Computed values

isolated W atom adsorbed on Ta(110) covered by two pseudomorphic Ti overlayers / DFT-PBEsol (remark: the added element's arrangement is assumed) / adatom–Ti bond length (shortest) at the most stable site 2.38 Å / height h at the preferred adsorption site, above the top atom of the clean surface 1.27 Å / Hirshfeld spin moment (absolute value) of the adsorbed atom at its global-minimum adsorption site 0.00 Bohr magnetons